When zinc metagermanate in #38 is calculated with DFT (r2SCAN) (remark: signs depend on the cell's orientation), the piezoelectric charge coefficient d15 is -3.5 pC/N, the piezoelectric charge coefficient d24 is 3.9 pC/N, the piezoelectric charge coefficient d31 is -0.4 pC/N, the piezoelectric charge coefficient d32 is 0.8 pC/N and the piezoelectric charge coefficient d33 is 3.0 pC/N.
When CuSbO3F in #2 (at 600 K) is calculated with DFT (r2SCAN), the lattice contribution to the thermal conductivity is 3.6 W/(m·K), the isotopically pure lattice thermal conductivity is 3.7 W/(m·K), the lattice contribution to the thermal conductivity with 100 nm grains is 2.9 W/(m·K), the lattice component of thermal diffusivity is 1.2 mm²/s, the ρc_v is 3.17 MJ/(m³ K) and the specific-heat-weighted anharmonic phonon linewidth in percent of frequency is 4.5.